Calculated properties

- IrCo (R-3m): r²SCAN density of states within about 0.4 eV of the Fermi energy 1.083 states/eV per atom, maximum site-projected spin moment 1.891 μ_B
- Pt4SSeTe6 (Pm): rev-vdW-DF2 density of states within about 0.4 eV of the Fermi energy 0.392 states/eV per atom
- Mo2CoNiP2 (P-62m), +0.5% biaxial strain in the (0001) plane: GGA-PBE density of states within about 0.4 eV of the Fermi energy 0.661 states/eV per atom, energy difference ΔE with respect to the unstrained lattice 0.786 meV per atom, average in-plane stress (tensile positive) 2.126 GPa
- Mo2SeTe3 (P21/m): optB88-vdW density of states within about 0.4 eV of the Fermi energy 0.352 states/eV per atom